Computed values

## Sr₅Pt₂Sn (No. 140), substitutional Ca on the Sr site (3-fold site), x_Ca = 10%
r²SCAN+SOC results
DOS near EF (about ±0.4 eV): 0.526 states/eV per atom

## TiTaPt₂Al₄ (No. 25), neutral Pt monovacancy (next to 6 Al, 2 Pt, 2 Ta and 2 Ti), 32 atoms per supercell
r²SCAN results
DOS near EF (about ±0.4 eV): 0.607 states/eV per atom

## CuAl₇ (No. 1), neutral Al monovacancy (next to 10 Al and 2 Cu), 32 atoms per supercell
LDA results
DOS near EF (about ±0.4 eV): 0.356 states/eV per atom

## Bi₃Te₄, substitutional I on the Te site (6-fold site) in a sheet, x_I = 25%
HSE06 results
remark: doubtful
DOS near EF (about ±0.4 eV): 0.477 states/eV per atom

## Mo6CuPt (Pm-3)
LDA results
remark: doubtful
DOS near EF (about ±0.4 eV): 0.892 states/eV per atom

## MnFePd₂PtNi₃ (No. 47)
PBEsol results
DOS near EF (about ±0.4 eV): 0.777 states/eV per atom
spin polarization around the Fermi energy: -23.51 %
max. atomic spin moment ms: 3.515 μ_B
MnFePt₃Ni₃–MnFePd₃Ni₃ mixing energy (Pmmm endmembers as reference): 4.838 meV/atom

## L12 TiPt3 (Pm-3m), In substituting for Pt, 4.17% In
r²SCAN+D3(BJ) results
DOS near EF (about ±0.4 eV): 0.871 states/eV per atom

## ScAg₃Zn₂ (No. 194), substitutional W on the Sc site, 1 in every 6 substituted
r²SCAN results
DOS near EF (about ±0.4 eV): 0.472 states/eV per atom

## Ni₆GaAl₅ (No. 65), neutral Al monovacancy (site 3 of 3), 36 atoms per supercell
PBEsol results
DOS near EF (about ±0.4 eV): 0.502 states/eV per atom

## Pt4S3Te5 (P3m1), Br substituting for Te (site 2 of 5), 1 in 20
r²SCAN+D3(BJ) results
DOS near EF (about ±0.4 eV): 0.330 states/eV per atom

## AlB2 (P6/mmm), Ag substituting for Al, 1 in 24
r²SCAN+rVV10 results
DOS near EF (about ±0.4 eV): 0.121 states/eV per atom

## NaLaCoWO6 (P21/m), neutral Na vacancy, 40-atom cell
PBEsol results
DOS near EF (about ±0.4 eV): 0.367 states/eV per atom
spin polarization around the Fermi energy: -85.20 %
net magnetic moment of the simulation cell (spin only): 13 μ_B
max. atomic spin moment ms: 2.630 μ_B

## EuZnCuGa₂ (No. 24)
r²SCAN results
DOS near EF (about ±0.4 eV): 1.436 states/eV per atom
spin polarization around the Fermi energy: 71.69 %
max. atomic spin moment ms: 6.799 μ_B

## TiZnIn₂ (No. 123), substitutional Au on the Zn site, 1 in every 8 substituted
HSE06 results
DOS near EF (about ±0.4 eV): 0.282 states/eV per atom

## CaCoSi (No. 129), substitutional Mn on the Co site, 1 in every 8 substituted
mBEEF results
DOS near EF (about ±0.4 eV): 0.572 states/eV per atom

## NiAs-type AlAs, substitutional Cu on the Al site, x_Cu = 16.7%
MN12-SX results
DOS near EF (about ±0.4 eV): 0.290 states/eV per atom

## MnFeCo₆Ga₄ (No. 139)
TM results
DOS near EF (about ±0.4 eV): 0.445 states/eV per atom
spin polarization around the Fermi energy: 27.17 %
max. atomic spin moment ms: 2.984 μ_B

## Ta2WSe2Te4 (P3m1), neutral Ta vacancy (site 1 of 2), 36-atom cell
r²SCAN results
remark: doubtful: the cells may differ in a second way, such as a distortion that only some of them made, so their differences needn't come from the stated change
DOS near EF (about ±0.4 eV): 0.396 states/eV per atom

## NbAu₂ (No. 191)
HSEsol results
DOS near EF (about ±0.4 eV): 0.244 states/eV per atom

## TiPd7 (I4/mmm)
r²SCAN results
remark: doubtful
DOS near EF (about ±0.4 eV): 0.760 states/eV per atom

## LiBa₃Ta₂O₉ (No. 164), neutral B at an interstitial site, 30 atoms per supercell
rMS-RPBEl results
DOS near EF (about ±0.4 eV): 0.125 states/eV per atom

## Sc6PtBi2 (P31m)
optB86b-vdW results
DOS near EF (about ±0.4 eV): 1.228 states/eV per atom

## NbRhP (No. 62)
MVS results
DOS near EF (about ±0.4 eV): 0.600 states/eV per atom

## Y2PtZn5 (P21/m), Au substituting for Zn (9-fold site), 1 in 20
PBEsol results
DOS near EF (about ±0.4 eV): 0.491 states/eV per atom